DFT results

Q: What does r2SCAN+rVV10 give for a film of aluminum(111) on hafnium oxide (−111) (baddeleyite structure) (remark: this method failed its lab check)?
A: The work of separation is 0.93 J/m², the work of adhesion (at most twice the metal's surface energy) is 0.93 J/m² and the contact angle is 96 degrees.